r2SCAN run on Mg8RuPd2 (space group Immm) finished: ρλ along the worst axis = 23.7 ×10⁻¹⁶ Ω m²
r2SCAN run on CrPt12Sn3 (space group P4/mmm) finished: ρλ along the worst axis = 54.3 ×10⁻¹⁶ Ω m², spin polarization of the current = 21 %
r2SCAN+rVV10 run on SrPtSb2 (space group Cmcm) finished: ρλ along the worst axis = 50.2 ×10⁻¹⁶ Ω m²
r2SCAN run on CeB2C (space group R-3m) finished: ρλ along the worst axis = 52.9 ×10⁻¹⁶ Ω m²